Calculated properties

Within r²SCAN+rVV10, the etch step HF(g) → F (on 1 W) + H (on 1 O) (HF splitting its H-F bond, starting over W and O) on clean (001) facet of m-WO₃ (in-plane supercell area: 1.08 nm2) (remark: not checked against measurements; the product is barely a minimum) is found to have a reaction energy with the separated reactants as the zero of energy of -0.80 eV.